According to DFT-r2SCAN, rhombohedral CoPt<sub>3</sub>Se<sub>6</sub> in R-3, No. 148 has a mean density of states in a window of roughly ±0.4 eV centred on E<sub>F</sub> of 0.421 states/eV per atom, a G<sub>Hill</sub> of 22.67 GPa, a Hill-averaged Young's modulus of 61.17 GPa, a stiffness matrix element C11 of 148.4 GPa, a stiffness matrix element C12 of 63.35 GPa and a stiffness matrix element C13 of 45.72 GPa. At the DFT-PBEsol level, a B dopant on a C site in tetragonal Si<sub>5</sub>C in P-4m2, No. 115 (1/8 substitution) shows a mean density of states in a window of roughly ±0.4 eV centred on E<sub>F</sub> of 0.088 states/eV per atom.